atomic H adsorbed on bare α-quartz SiO2(0001), closed by siloxane bridges, 0.70 adsorbates per nm² | r²SCAN+rVV10 | minimum nonbonded H(ads)···O(surf) distance: 2.92 Å